DFT results

Ta2Au3 [I4/mmm], +1% uniaxial deformation along [100]
functional: AM05
calculated band-gap energy: 0.00 eV

Ga3AlPAs3 [P3m1], +2% equibiaxial strain in (10-10)
functional: hybrid DFT (HSE06)
calculated band-gap energy: 1.52 eV

In5Ga3Se7S [P3m1], +2.4% equibiaxial strain in (0001)
functional: r2SCAN+D3(BJ)
calculated band-gap energy: 0.50 eV

AgCuAuI2Br2 [Ama2]
functional: DFT (LDA)
calculated band-gap energy: 0.00 eV

PtAu4Mg4 [I4/mmm], at the lattice parameters of PtAu4Ag4
functional: DFT (r2SCAN)
calculated band-gap energy: 0.00 eV

MgBeCd2Te4 [P3m1], on the lattice of MgBeZn2Te4
functional: DFT-PBEsol
calculated band-gap energy: 1.48 eV

FePt2Rh [I-4m2]
functional: v2-sregTM
calculated band-gap energy: 0.00 eV

Cr3W2 [C2/m]
functional: hybrid DFT (HSE06)
calculated band-gap energy: 0.00 eV

HfTiS3Se [Pm], +1% biaxial strain in the (100) plane
functional: rev-vdW-DF2
remark: doubtful: the gap is so narrow that the bands may be crossed or inverted
calculated band-gap energy: 0.08 eV

CuSnSb2 [I-42d], +1.5% biaxial strain in the (001) plane
functional: DFT-PBEsol
calculated band-gap energy: 0.00 eV

V3NiCo4Si4 [Pm]
functional: WC
remark: doubtful
calculated band-gap energy: 0.00 eV

SrCaO2 [P-3m1], P-3m1 chemical order, 38% hetero-pairs
functional: hybrid DFT (HSE06)
calculated band-gap energy: 4.63 eV